First-principles data

a-InGaZnO<sub>4</sub> (low density, 5.53 g/cc), O atom (of a hydroxyl; neighbours Ga at 1.95 Å (which has 4 O), Zn at 2.07 Å (5 O), Zn at 2.36 Å (5 O); H at 0.968 Å; 0.97 Å from the defect) at interstitial H (charge +1; as a hydroxyl; nearest metals Ga at 2.3 Å, Zn at 2.6 Å, Zn at 2.9 Å, Zn at 3.6 Å and Zn at 3.6 Å), 1 eV broadening, energy scale calibrated to ZnO's measured peak / r2SCAN with half a core hole (remark: such values missed their lab check; a learned potential made the glass; includes a lasting rearrangement of the glass) / E<sub>onset</sub> (O K-edge, σ = 0.25 Mb): 534.42 eV / center of mass of the O K-edge XAS spectrum between 528 and 548 eV: 540.08 eV / O K-edge NEXAFS peak position (1st of 2): 536.5 eV / energy position of oxygen K-edge XANES peak 2 of 2: 544.8 eV
amorphous Ga<sub>2</sub>O<sub>3</sub>, O atom (neighbours Ga at 1.82 Å (which has 4 O), Ga at 1.88 Å (5 O), Ga at 1.97 Å (6 O)), defect-free, quenched sample 2, 1 eV broadening, energy scale calibrated to ZnO's measured peak / LAK with a full core hole on r2SCAN geometries (remark: such values missed their lab check; a learned potential made the glass) / E<sub>onset</sub> (O K-edge, σ = 0.25 Mb): 532.71 eV / center of mass of the O K-edge XAS spectrum between 528 and 548 eV: 538.79 eV / O K-edge NEXAFS peak position (1st of 2): 534.8 eV / energy position of oxygen K-edge XANES peak 2 of 2: 539.1 eV
amorphous In-Ga-Zn oxide (In:Ga:Zn = 5:1:6), O atom (neighbours Zn at 2.01 Å (which has 4 O), Zn at 2.04 Å (4 O), In at 2.09 Å (5 O), In at 2.12 Å (6 O)), defect-free, quenched sample 4, 1 eV broadening, energy scale calibrated to ZnO's measured peak / r2SCAN with half a core hole (remark: such values missed their lab check; a learned potential made the glass) / E<sub>onset</sub> (O K-edge, σ = 0.25 Mb): 531.61 eV / center of mass of the O K-edge XAS spectrum between 528 and 548 eV: 539.00 eV / O K-edge NEXAFS peak position (1st of 4): 534.0 eV / energy position of oxygen K-edge XANES peak 2 of 4: 536.1 eV / O K-edge photoabsorption peak location (no. 3 of 4): 539.6 eV / O K-edge XANES peak energy (peak 4 of 4): 545.4 eV
amorphous oxide of In and Ga in the atomic ratio 1:1, O atom (of a hydroxyl; neighbours In at 2.13 Å (which has 6 O), In at 2.16 Å (5 O), Ga at 2.28 Å (6 O); H at 0.985 Å; 0.99 Å from the defect) at interstitial H (charge +1; as a hydroxyl; nearest metals In at 2.6 Å, Ga at 2.8 Å, In at 2.8 Å, Ga at 3.0 Å and Ga at 3.0 Å), 1 eV broadening, energy scale calibrated to ZnO's measured peak / r2SCAN with half a core hole (remark: such values missed their lab check; a learned potential made the glass) / E<sub>onset</sub> (O K-edge, σ = 0.25 Mb): 533.37 eV / center of mass of the O K-edge XAS spectrum between 528 and 548 eV: 540.36 eV / O K-edge NEXAFS peak position (1st of 2): 534.6 eV / energy position of oxygen K-edge XANES peak 2 of 2: 540.8 eV
a-InGaZnO (In:Ga:Zn = 2:1:1), O atom (neighbours Ga at 1.91 Å (which has 5 O), In at 2.05 Å (5 O), In at 2.25 Å (6 O), In at 2.36 Å (6 O)), defect-free, quenched sample 3, 1 eV broadening, energy scale calibrated to ZnO's measured peak / r2SCAN with half a core hole (remark: such values missed their lab check; a learned potential made the glass) / E<sub>onset</sub> (O K-edge, σ = 0.25 Mb): 531.08 eV / center of mass of the O K-edge XAS spectrum between 528 and 548 eV: 539.14 eV / O K-edge NEXAFS peak position (1st of 4): 534.7 eV / energy position of oxygen K-edge XANES peak 2 of 4: 539.7 eV / O K-edge photoabsorption peak location (no. 3 of 4): 541.2 eV / O K-edge XANES peak energy (peak 4 of 4): 546.9 eV